With r2SCAN, we obtain for orthorhombic Sr2CoSbO6 (Cmc21) a magnetization M of 0.00 μB/atom.
With HSE06, we obtain for hexagonal Rb2NaP (P63/mmc) a magnetization M of 0.00 μB/atom.
With r²SCAN+rVV10, we obtain for CsAsSO6 (Cmcm) a magnetization M of 0.00 μB/atom.
With r²SCAN+rVV10, we obtain for trigonal AlP3O9 (P-3c1) a magnetization M of 0.00 μB/atom.
Calculations on orthorhombic K3CoF6 (Cmmm) with r²SCAN+U yield a magnetization M of 0.00 μB/atom.
With r²SCAN+U, we obtain for monoclinic KCoSnO4 (P2/c) a magnetization M of 0.00 μB/atom.
Calculations on monoclinic Cs2CrO4 (P21/m) with r2SCAN yield a magnetization M of 0.00 μB/atom.
Calculations on trigonal AlCrO4H2 (P-3m1) with r2SCAN yield a magnetization M of 0.00 μB/atom.
Calculations on Se3Br2 (C2/m) with rev-vdW-DF2 yield a magnetization M of 0.00 μB/atom.
With PBE, we obtain for trigonal NiCoSe2 (P-3m1) a magnetization M of 0.00 μB/atom.
With r²SCAN+D4, we obtain for triclinic As3S6Br (P1) a magnetization M of 0.00 μB/atom.
With HSE06, we obtain for rhombohedral TiV(BO3)2 (R-3) a magnetization M of 0.00 μB/atom.